Computed values

At the DFT (r2SCAN) level, Fe₈Ga₂Sn (#12) shows a volume per atom of 13 Å3/atom. According to DFT (r2SCAN), ScCu₄Si₂ (#136) has a volume per atom of 14 Å3/atom. At the DFT (r2SCAN) level, Tm2RuZn3 (R-3m) shows a volume per atom of 17 Å3/atom. At the DFT (r2SCAN) level, BaAuSi (#187) shows a volume per atom of 27 Å3/atom.